DFT results

Q: What does HSE06 ΔSCF on r2SCAN geometries give for a Zn atom (with a share of the trapped electrons; neighbours O at 2.01, 2.01 and 2.26 Å; nearest metal Zn at 2.44 Å; 2.42 Å from the defect) at an O vacancy (charge 0; the missing O was bonded to 1 Ga and 2 Zn; nearest metals Zn at 1.8 Å, Zn at 2.4 Å, Ga at 3.5 Å, Zn at 3.6 Å and Zn at 3.6 Å) in InGaZnO4 in the amorphous phase (remark: not checked against measurements; a learned potential made the glass; it may ionize in a larger cell; includes a lasting rearrangement of the glass)?
A: The E_B(Zn 2p) − ⟨E_B(Zn 2p, defect-free film)⟩ is -0.89 eV.